First-principles data

Within transition-state theory on optB88-vdW//r2SCAN+rVV10, the reaction O-H* + AlMe2(OiPr) → O-AlMe(OiPr)* + CH4 (AlMe2(OiPr) = isopropoxodimethylaluminium) at a full inhibitor layer of (dimethylamino)trimethylsilane (bound by SiMe3(NMe2) + H* → SiC3H9* + C2H7N; 2.7 per nm²), less one molecule per cell, on amorphous Al₂O₃ with 7.2 OH/nm² (1.11 nm² supercell, gas pressure 10 Pa) (remark: not checked against measurements; one patch of a glass that a learned potential made; the slab has a lower form; with estimated vibrations) is found to have a log10 of the rate constant of the reaction from the adsorbed state in s⁻¹ (250 °C) of 7.6.
The reaction N-H* + MoO2Cl2 → N-MoO2Cl* + HCl at a full inhibitor layer of 1,2-ethanedithiol (bound by ethanedithiol + NH2* → C2H5S2* + NH3; 3.4 per nm²) on amorphous Si3N4 with 4.3 NH2 and 4.3 NH per nm² (1.16 nm² cell, gas at 10 Pa) was studied in transition-state theory on rev-vdW-DF2//r2SCAN+rVV10 (remark: not checked against measurements; its edge-sharing tetrahedra may be unusually reactive; one patch of a glass that a learned potential made; the reference layer relaxed to a lower form; the slab has a lower form; with estimated vibrations), where its log10 of the rate constant of the reaction from the adsorbed state in s⁻¹ (400 °C) equals 3.4.